1. HfVS$_{2}$Te$_{2}$ in P$\bar{3}$m1, on the lattice of HfSnS2Te2: PBEsol+DMFT largest lasting moment of a d shell in the paramagnet 1.628 μB, largest instantaneous moment of a d shell 2.179 μB, mass enhancement of the quasiparticles 3.013
2. TiMoS$_{4}$ in Pm: HSE12 density of states within about 0.4 eV of the Fermi level 0.243 states/eV per atom